Computed values

tetragonal VSbO<sub>4</sub> (#109)
functional: r²SCANh
theoretical minimum direct band gap: 2.06 eV
density: 6.01 g/cm^3
signed distance to the hull of all other phases (positive above): -20 meV per atom
expt.: VSbO4 (P42/mnm): density 5980 kg/m³

Ta2OsC (P63/mmc)
functional: DFT (r2SCAN)
average volume per atom: 13.8 Å3/atom

hexagonal Cu<sub>5</sub>FeSc<sub>4</sub>Al<sub>2</sub>O<sub>13</sub> (#187)
functional: r²SCAN+U
G-modulus: 51 GPa
Young's modulus: 138 GPa

trigonal MgBeS<sub>2</sub> (#156)
functional: r²SCAN+rVV10
average volume per atom: 15.9 Å3/atom

C15 PuFe<sub>2</sub>
functional: DFT (r2SCAN)
largest local moment: 5.18 μB
net magnetization: 0.25 T
Fermi-level spin polarization magnitude: 80 %
energy of the lowest non-ferromagnetic order relative to the ferromagnetic state: -376 meV per magnetic atom
expt.: ordered moment 1.47 μB (cubic Laves phase (MgCu2 type), for Fe, neutron diffraction or Mössbauer), saturation moment per atom 0.757 μB (cubic Laves phase (MgCu2 type), magnetization)

GeIr2O7 (P21/c)
functional: r²SCAN+rVV10
largest local moment: 0.71 μB
net magnetization: 0.00 T
Fermi-level spin polarization magnitude: 0.00 %
energy of the lowest non-ferromagnetic order relative to the ferromagnetic state: -111 meV per magnetic atom

trigonal LaCu<sub>3</sub>Sb<sub>2</sub> (#164)
functional: r²SCAN+rVV10
density: 7.93 g/cm^3
signed distance to the hull of all other phases (positive above): 123 meV per atom
cohesive energy: 4.14 eV/atom
DOS at E<sub>F</sub>: 0.09 per eV per atom

trigonal KLaAg<sub>6</sub>Sc<sub>3</sub>NbO<sub>12</sub> (#149)
functional: DFT (r2SCAN)
total magnetic moment per atom: 0.00 Bohr magnetons per atom